germanium, lithium interstitial complexed with substitutional gallium, experimental lattice constants, q = 0, C_3v point group; RPBE; Li-Ga bond distance at the defect in the 64-site cell with one k-point: 2.491 Å